vacancy-ordered double perovskite Cs2PdBr6 was studied in WC, where its calculated minimum vertical band gap equals 0.660 eV.
Within PBE0, ordered Ga0.4Al0.6As (I-4m2, no. 119) (at 6 GPa) is found to have a calculated minimum vertical band gap of 2.631 eV.
SrPbSn2O6 (I-42m, no. 121) was studied in r2SCAN+rVV10, where its calculated minimum vertical band gap equals 2.565 eV.
Cs2TeCl6 (Fm-3m, no. 225) was studied in PBEsol, where its calculated minimum vertical band gap equals 2.620 eV.